DFT results

When the tetragonal cesium gold hydride Cs2AuH5 (100) surface in I4mm (12.4 Å film) is calculated with WC, the computed bandgap energy is 1.6 eV. When tetragonal magnesium indium selenide MgIn2Se4 in I-4 is calculated with DFT-HSE06, the computed largest energy gap near the Fermi level is 2.305 eV and the computed occupied-unoccupied gap is 2.305 eV. When a (110)-oriented surface of orthorhombic FeIrCo4 intermetallic in Pmmm (8.2 Å film) is calculated with DFT-HSE06 (remark: not the ground state), the magnetization M is 2.0 Bohr magnetons per atom. When copper replacing gold (Cu_Au) (14-fold site) in tetragonal calcium gold silicide CaAu6Si2 in P4/mmm (1 in 24) is calculated with vdW-DF-cx, the density of states N(E) averaged over approximately E_F ± 0.4 eV is 0.296 states/eV per atom. We ran DFT-r2SCAN on a neutral silicon vacancy defect (Vac_Si) (next to 3 Hf and 6 Pd) in trigonal hafnium palladium silicide HfPdSi in P31m (27-atom cell) and found that its mean outward relaxation of the nearest neighbours around the defect is -0.061 Å and its maximum displacement of a host atom from its unrelaxed position is 0.254 Å. When hexagonal RuSn5Pb3 intermetallic in P-62m is calculated with HISS, the density of states N(E) averaged over approximately E_F ± 0.4 eV is 0.440 states/eV per atom. We ran MACE-MPA-0 (machine-learned potential) on lithium replacing magnesium (Li_Mg) in rhombohedral scandium gallium magnesium oxide ScGaMgO4 in R3m (1 in 4) and found that its substitution energy E_sub is 2.4 eV. When the (11-20) surface of Cs2NaMnH6 in P-3m1 (12.4 Å film) is calculated with DFT-PBEsol, the largest single-site spin moment (m_max) is 1.785 μB.